Simulation summary

[transition-state theory on r²SCAN+rVV10] otherwise H-passivated Ge(001)-2×1 surface, reaction F* + H* → HF(g) (recombinative desorption) at neighbouring atoms of two dimers in one row (Ge-F and Ge-H), cell cross-section 2.56 nm² parallel to the surface (remark: this method missed its lab check on barriers; the products lie above the transition state): log10 of the rate constant in s⁻¹ at 300 °C = -2.9, log10 of the rate constant in s⁻¹ at 400 °C = -0.5, log10 of the rate constant in s⁻¹ at 500 °C = 1.2
[transition-state theory on RPBE//r²SCAN+rVV10] α-cristobalite SiO₂(101) with single silanols (one OH per surface Si) at 4.9 per nm², reaction O-Cu(dmap)* + H2O → O-Cu(OH)* + Hdmap (co-reactant's ligand exchange; following O-H* + Cu(dmap)2 → O-Cu(dmap)* + Hdmap; the grafted Cu is bonded to one O and one OH of the surface; dmap = 1-dimethylamino-2-propoxo), cell cross-section 1.63 nm² parallel to the surface (remark: r2SCAN+rVV10 missed its lab check on barriers; the products lie above the transition state; the reference surface relaxed to a lower form): log10(k/s⁻¹) from the adsorbed state at 300 °C = 5.5, log10(k/s⁻¹) from the adsorbed state at 400 °C = 6.6